Q: What does CCSD(T)//ωB97X-D3(BJ) give for gas-phase negative ion formation via e⁻ + NbS₂ → NbS + S⁻ (remark: not checked against measurements)?
A: The 0 K thermochemical threshold energy is 3.05 eV.